PBEsol ΔSCF on HSE06 geometries predicts that a Si atom (bonded to 4 Si at 2.33 to 2.34 Å; 2.6 Å from the defect's centre; 8.9 Å into the Si from the other interface) at interstitial H (charge -1; 9.0 Å into the Si from the interface) in a stack of Si(001)–SiO2 interface subjected to a biaxial compression of 1.5% (remark: atoms' shifts narrowly missed their lab check; one small model of the interface; the frozen core made Si's shifts 12% too large in test molecules) has an EB(Si 2p, with defect) − EB(Si 2p, same atom without defect) of -0.50 eV, an initial-state contribution to the Si 2p core-level shift relative to the same atom without the defect of -0.46 eV and a Si 2p chemical shift due to final-state effects, relative to the same atom in the defect-free system of -0.04 eV.
HSE06 ΔSCF gives a Si atom (bonded to 2 O at 1.62 Å and 2 C at 1.78 to 1.91 Å; 2.6 Å from the defect's centre; 0.2 Å into the amorphous SiO2 from the interface) at Si on C's site (charge 0; 2.0 Å into the 4H-SiC from the interface) in a stack of SiO2 on 4H-SiC(11-20) (remark: atoms' shifts narrowly missed their lab check; one small model of the interface; the frozen core made Si's shifts 12% too large in test molecules; includes this model's interface dipole) a Si 2p CLS vs. the mean BE inside defect-free 4H-SiC of 0.72 eV.